* C (Fd-3m), Mg on C's site next to a vacancy of C, charge -3, spin 1/2, about Ci symmetry, nucleus: C with 4 C at 1.53 to 1.55 Å, 2.42 Å from the atom with the most spin, mean of 4 alike: PBEsol on HSE06 geometries (remark: not a gapped ground state in this method) isotropic ¹³C hyperfine coupling a 6.97 MHz, axial ¹³C hyperfine coupling b (A∥ = a + 2b) 1.36 MHz, net spin on the atom (in its Voronoi cell) 0.010 electrons
* 4H-silicon carbide, fluorine interstitial defect paired with magnesium substituting for silicon, 4H polytype, charge +1, spin 1, on the quasi-cubic site of Si, about Cs symmetry, nucleus: C with 3 Si at 1.85 to 1.87 Å and 1 Mg at 2.12 Å, with the most spin, mean of 2 alike: r²SCAN on HSE06 geometries (remark: in a test radical the isotropic part was over 25% off the all-electron value) isotropic ¹³C hyperfine coupling a 43.5 MHz, axial ¹³C hyperfine coupling b (A∥ = a + 2b) 26.1 MHz